{"compound": "clean TiN(100) versus amorphous SiO₂ with a surface OH density of 4.1 per nm²", "system": "initial uptake of tricarbonyl(trimethylenemethane)ruthenium after the inhibitor butyltrihydroxysilane (100 Pa; a layer with a one-molecule gap in each cell wherever it stays), partial pressure of the precursor: 10 Pa", "method": "transition-state theory on r2SCAN+rVV10 (no better than guessing on published processes)", "remark": "this method missed its lab check on sticking probabilities; first steps on ideal surfaces, not a film's selectivity; one patch of a glass that a learned potential made; the limits are for a further step that takes 1 s or no time; the reference surface relaxed to a lower form; the slab has a lower form; this approach missed its lab check on selectivity; uptake on SiO2 may be too high; uptake on TiN(100) may be too low", "log₁₀ of uptake rate on TiN(100) over SiO₂ (lower limit, 150 °C)": -37.0, "log₁₀ of uptake rate on TiN(100) over SiO₂ (lower limit, 250 °C)": -30.1, "log₁₀ of uptake rate on TiN(100) over SiO₂ (lower limit, 350 °C)": -25.3, "upper limit of lg(R_TiN(100)/R_SiO₂) at T = 150 °C": -34.9, "upper limit of lg(R_TiN(100)/R_SiO₂) at T = 250 °C": -25.9, "upper limit of lg(R_TiN(100)/R_SiO₂) at T = 350 °C": -19.8}